Simulation summary

At the r2SCAN level, a (112̄0)-oriented surface of WSiC₂ (space group P6₃mc) (6.2 Å thick film) (remark: doubtful: it includes the strain energy of another functional's geometry) shows a surface energy of 2.06 J/m².
According to PBEsol, a (001)-oriented surface of B1 yttrium monosulphide (5.5 Å thick film) has a surface energy of 0.64 J/m².